Compound  Space group  System  Functional  Remark  Result
near-interface O vacancy complexed with 2 H atoms at Al<sub>2</sub>O<sub>3</sub>/GaN(0001)  -  a-Al<sub>2</sub>O<sub>3</sub>/GaN(0001) Ga-face, interface 1, 0.8 Å into the a-Al<sub>2</sub>O<sub>3</sub>  HISS  one site in one model; a metastable level in HSE06; the same calculation in HSE06 missed its lab check  +1/0 trap level above the GaN valence band edge 1.04 eV
Ti<sub>2</sub>N  P4<sub>2</sub>/mnm  He interstitial defect, most stable site with zero-point energy, He next to 4 Ti and 4 N, He taken from He gas  DFT (r2SCAN)  not checked against measurements  heat of solution with zero-point correction 3.20 eV
amorphous In-Ga-Zn-O (In:Ga:Zn = 2:1:2)  -  O atom (neighbours Zn at 2.00 Å (which has 4 O), Zn at 2.08 Å (6 O), In at 2.11 Å (5 O), In at 2.16 Å (5 O); 2.46 Å from the defect) at an O vacancy (charge +2; the missing O was bonded to 2 In and 1 Zn; nearest metals In at 2.3 Å, Zn at 2.6 Å, Zn at 2.8 Å, In at 2.9 Å and Zn at 3.2 Å)  HSE06 on r²SCAN geometries  such values missed their lab check; a learned potential made the glass  C_Q(¹⁷O) 2.36 MHz; EFG tensor asymmetry 0.81
wz-GaN alloyed with As at an anion fraction of 4.17%  -  fully relaxed Ga<sub>48</sub>N<sub>46</sub>As<sub>2</sub> supercell, single-domain  r²SCAN+rVV10  this method missed its lab check  piezoelectric tensor component d<sub>33</sub> 2.7 pm/V; piezoelectric tensor component d<sub>31</sub> -1.4 pm/V; piezoelectric tensor component d<sub>15</sub> -3.0 pm/V; substrate-clamped piezoelectric response d33,f along c 2.06 pm/V
HfO2  Pca21  C on O's site next to F on O's site, charge +2, spin 1/2, on the O site with 3 Hf at a mean 2.10 Å and the O site with 3 Hf at a mean 2.10 Å, about C1 symmetry, nucleus: F with 3 Hf at 2.15 to 2.43 Å, part of the defect, 2.76 Å from the atom with the most spin  PBEsol on HSE06 geometries  the electron may be partly the host's own  Voronoi spin population of the atom 0.018 electrons
the reaction SiH3N(CH3)2* → SiH2N(CH3)2* + H* on Si-terminated IrSi(011) (axes b < a < c) precovered with 5.1 F per nm²  -  1.57 nm² cell  rev-vdW-DF2  this method missed its lab check on clean surfaces' barriers; any barrier to entering the layer is left out; only an estimate, as no saddle converged  E<sub>TS</sub> − E(gas-phase reactant) -0.99 eV
HF<sub>2</sub>⁻-induced splitting of GeH<sub>2</sub>(SiH<sub>3</sub>)-SiH<sub>3</sub> (SiGe model cluster) at its Ge–Si bond under aqueous conditions  -  reactants plus 2 explicit H2O, etchant conc. 1 M, direct non-adduct route  ωB97M-V/SMD//B3LYP-D4  this method missed its lab check  ΔG(separated reactants → reactant complex) at 25 °C 26.7 kJ mol⁻¹; transition-state free energy relative to infinitely separated reactants at 25 °C (Ge–F bond forms as Ge–Si bond breaks, with H transfer) 155.5 kJ mol⁻¹; Gibbs energy ΔG of the post-reactive complex relative to the reactants at infinite separation (25 °C) 11.8 kJ mol⁻¹
Cl diffusion in bulk Ir  -  -  RPBE+D4  the same calculation in r2SCAN missed its lab check  E<sub>m</sub>(Cl_Ir–V_Ir) 3.41 eV
rutile SnO<sub>2</sub>  -  Tc substituting for Sn, charge +1, spin 1, about C2h symmetry, nucleus: Sn with 6 O at 2.06 to 2.10 Å, 3.73 Å from the atom with the most spin, mean of 2 alike  hybrid DFT (HSE06)  -  Voronoi spin population of the atom 0.002 electrons; atomic s spin population ρ<sub>s</sub> (PAW sphere) 0.001 electrons; PAW-sphere p spin population of the atom 0.001 electrons; d-orbital spin population in the atom's PAW sphere 0.001 electrons
protolytic elimination of CH<sub>4</sub> from Sn(CH<sub>3</sub>O)<sub>3</sub>(CH<sub>3</sub>) + CH<sub>3</sub>OH to form Sn(CH<sub>3</sub>O)<sub>4</sub> in the gas phase  -  -  PW6B95-D3(BJ)//ωB97X-D3(BJ)  the same calculation in ωB97M-V missed its lab check on activation energies  H(TS) − H(separated reactants) at 298 K on the singlet (S = 0) surface 123.7 kJ mol⁻¹
Ir-doped stepped Rh(211) (one dopant atom on the Rh site 0.7 Å below the surface)  -  -  rev-vdW-DF2  -  Ir height above the topmost atoms of the clean surface -0.75 Å; off-center displacement of Ir 0.03 Å; Ir–Rh NN distance 2.63 Å; q<sub>Bader</sub>(Ir) -0.13 e; maximum relaxation distance of any host atom 0.02 Å
amorphous In-Ga-Zn-O (In:Ga:Zn = 1:3:6)  -  O atom (bonded to 1 Ga and 3 Zn; 3.29 Å from the defect) at interstitial H (charge +1; as a hydroxyl; nearest metals Ga at 2.2 Å, Zn at 2.3 Å, Zn at 2.3 Å, Zn at 2.7 Å and Zn at 2.8 Å)  DFT (r2SCAN)  not checked against measurements; a learned potential made the glass; includes a lasting rearrangement of the glass; without the cell's charged background, about 0.2 eV higher per unit of positive charge; with the core hole its sign may differ  initial-state O 1s core-level binding energy shift relative to the O average in the defect-free film 0.46 eV; initial-state O 1s core-level binding energy shift relative to the same atom in the defect-free structure 0.01 eV
monoclinic ZrO<sub>2</sub>  P2<sub>1</sub>/c  Cl substituting for O neighboring Hf substituting for Zr, defect charge +1, O site with CN = 3, host d(O–Zr) = 2.05–2.16 Å  DFT (r2SCAN)  -  Bader charge of one O atom 2.2 Å from the defect center (lower value of the 2 types at that distance) -1.36 e; Bader charge on a single O atom at 2.2 Å from the defect centre, the higher of 2 distinct values there -1.30 e; mean QTAIM charge q(O) of 2 atoms 2.3 Å from the centre of the defect -1.33 e; Bader effective charge of an individual O atom at a distance of 2.9 Å from the defect center -1.35 e; Bader effective charge of an individual Zr atom at a distance of 3.0 Å from the defect center 2.63 e; Bader effective charge of an individual Zr atom at a distance of 3.1 Å from the defect center 2.66 e
bare β-Si<sub>3</sub>N<sub>4</sub> (10-10) surface  -  Br atom (bonded to Si of the surface) of reacted HBr (split into Br (on Si) and H (on N)), θ = 0.76 nm⁻²  PBEsol ΔSCF on r²SCAN+rVV10 geometries  its lab check passed, but had no case like this; other products may be lower  BE(Br 3d5/2) relative to E<sub>vac</sub> of the surface prior to adsorption (single-line experimental calibration) 75.52 eV
Co on W's site beside O on Se's site in free-standing monolayer 2H-WSe2  -  -  rev-vdW-DF2  not checked against measurements  E<sub>bind</sub> for neutral defects (isolated defects minus complex) 0.31 eV
F-decorated V_N near the interface between Al<sub>2</sub>SiO<sub>5</sub> and GaN(0001)  -  0.8 Å inside GaN from interface 2, Al<sub>2</sub>SiO<sub>5</sub>/GaN on the (000-1) N face  TASK  one site in one model; one charge is only metastable; includes a wider rearrangement of the stack; the same calculation in HSE06 missed its lab check  +2/+1 trap level above the GaN valence band edge 3.58 eV
rutile TiO2  P42/mnm  Re on Ti's site, net spin 2 μB at charge +1 and 3 μB at charge 0, in a metastable form at charge +1  DD-r²SCAN  the carrier changes its orbital on the way; depends on the cell's size; such barriers missed their lab check, and real ones can be far lower  Marcus activation energy for electron capture by the defect in charge state +1 0.04 eV
S/Mo(100) at a coverage of 5.1 atoms/nm²  -  recoil ejection of Mo from the surface, single MD trajectory, 7.681 eV outward normal recoil of Mo (9 Mo-Mo, 2 Mo-S surface bonds, depth 1.06 Å below the top atom), cell area 0.79 nm², 0 K  r²SCAN molecular dynamics  -  pull-back force on Mo at 14.66 fs 3.42 eV/Å; pull-back force on Mo at 27.67 fs 2.71 eV/Å; pull-back force on Mo at 45.41 fs 2.03 eV/Å; pull-back force on Mo at 65.81 fs 1.92 eV/Å; pull-back force on Mo at 85.69 fs 1.68 eV/Å; pull-back force on Mo at 115.42 fs 1.32 eV/Å
amorphous In-Ga-Zn oxide (In:Ga:Zn = 1:1:4)  -  O atom (bonded to 2 In and 2 Zn; 3.43 Å from the defect) at an O vacancy holding one H (charge -1; as H on metal; the missing O was bonded to 1 In and 2 Zn; nearest metals Zn at 1.6 Å, Zn at 1.8 Å, In at 1.8 Å, In at 2.8 Å and Zn at 2.8 Å)  HSE06 on r²SCAN geometries  such values missed their lab check; a learned potential made the glass; metals trap two of the electrons, and in HSE06 such forms are almost never as stable as charge +1  C_Q(¹⁷O) -3.04 MHz
clean Ru(0001) surface  -  band of the antisymmetric C-H stretch of CH3 bonded to Ru and Si (2 modes per cell) at the reacting site before the step Cl* + SiMe3* → SiMe3Cl (earlier: SiMe3Cl dissociates at its bond to Cl), cell covering 1.0 square nanometres  DFT (PBEsol)  not checked against measurements  surface-normal component of the infrared intensity per cell 0.1 km/mol
C on O's site with added H near the interface of amorphous HfO2 on amorphous InGa3Zn2O8  -  6.8 Å into the amorphous InGa3Zn2O8 from interface 2  hybrid DFT (HSE06)  one site in one model; the defect moves or rebonds away from this site; an unsure charge correction; the passivant doesn't stay bonded at the defect; includes a wider rearrangement of the stack; not checked against measurements  defect passivation energy, H<sub>2</sub> molecule reference, mid-gap Fermi level of amorphous InGa<sub>3</sub>Zn<sub>2</sub>O<sub>8</sub> (negative = energy released) -1.42 eV
rhombohedral LaAlO<sub>3</sub>  R-3c  Ni substituting for Al, net magnetization 1 μB (q = 0), 2 μB (q = -1)  DFT (r2SCAN)  such values missed their lab check  0 K emission peak width (FWHM) for capture of a CBM electron by the 0 charge state 0.58 eV
amorphous In-Ga-Zn oxide (In:Ga:Zn = 1:2:1)  -  O atom (bonded to 2 In and 1 Zn; 2.57 Å from the defect) at interstitial H (charge -1; as a hydroxyl; nearest metals Zn at 2.3 Å, Ga at 2.6 Å, In at 2.7 Å, In at 2.7 Å and In at 2.8 Å)  HSE06 on r²SCAN geometries  such values missed their lab check; a learned potential made the glass; metals trap two of the electrons, and in HSE06 such forms are almost never as stable as charge +1; includes a lasting rearrangement of the glass  C_Q(¹⁷O) 5.35 MHz
HfO<sub>2</sub> on (001) silicon  -  O atom (bonded to 2 Si at 1.62 to 1.70 Å with an angle of 133°; 1.6 Å from the defect's centre; 0.1 Å into the Si from the interface) at a Si dangling bond (backed by two Si and one O) (charge +1; 0.9 Å into the Si from the interface) in a stack  hybrid DFT (HSE06)  one small model of the interface  ground-state intrinsic atomic orbital (IAO) charge on the oxygen atom -0.85 e